compound  space group  case  method  remark  result
Lu3Ga5O12  Ia-3d  N on O's site  r2SCAN with HSE06 band edges  -  number of singly occupied orbitals in the +3 charge state 2; number of singly occupied orbitals in the +2 charge state 1; number of singly occupied orbitals in the +1 charge state 0.00; number of singly occupied orbitals in the 0 charge state 1; number of singly occupied orbitals in the -1 charge state 0.00
Ba2ZnF6  I4/mmm  (116) surface, ending in F over half a plane of F and Ba, from the bulk band edges  r2SCAN  -  electron affinity χ 1.38 eV
orthorhombic Ca$_{2}$TiO$_{4}$  Pnma, No. 62  H interstitial ($\mathrm{H_{i}}$)  HSE06  -  (+/-) charge transition level above the VBM 4.00 eV; (+/-) charge transition level below the CBM 1.83 eV
Zn2SeS  P-4m2  S on Se's site, in the growth that favours it most  r2SCAN with HSE06 band edges  -  defect formation energy with E$_{F}$ halfway between the VBM and CBM -0.05 eV
AgInTe2  I-42d  interstitial In, in the growth that favours it most  r2SCAN+rVV10 with HSE06 band edges  -  defect formation energy with E$_{F}$ halfway between the VBM and CBM 1.54 eV
orthorhombic Mg$_{2}$ZnO$_{3}$  Cmc2$_{1}$, No. 36  Zn self-interstitial ($\mathrm{Zn_{i}}$), Δμ at the growth limit of lowest defect ΔH$_{f}$  r2SCAN with HSE06 band edges  further charges may be stable  defect formation energy with E$_{F}$ halfway between the VBM and CBM 1.86 eV
tetragonal HoOs$_{2}$Si$_{2}$(001) surface  I4/mmm, No. 139  terminated by half a plane of Ho over Si  r2SCAN  -  vertical relaxation of surface holmium (negative towards the centre of the slab) -0.46 angstrom
θ-alumina  -  F-Ga pair ($\mathrm{F_{O}}$–$\mathrm{Ga_{Al}}$)  r2SCAN  -  (+/-) charge transition level above the VBM 4.35 eV